InAlCTe (112̄0) (space group R3m), 5.3 Å thick / PBEsol / average DOS within approximately ±0.2 eV of the Fermi level: 0.614 states/eV per atom
ZrSiC2 (space group P63mc), (11-20) surface, 8.2 Å film / PBE (remark: doubtful: the cells may differ in a second way, such as a distortion that only some of them made, so their differences needn't come from the stated change) / computed energy gap: 0.9 eV
Si₃Ge₂Sn (100) (space group Imm2), 8.0-Å-thick slab passivated with hydrogen / r²SCAN (remark: doubtful: it includes the strain energy of another functional's geometry) / surface formation energy with respect to the bulk and H₂ molecules: 0.236 J m⁻²
Bi3SbTe6, sheet / PBE0@PBE / IP: 5.9 eV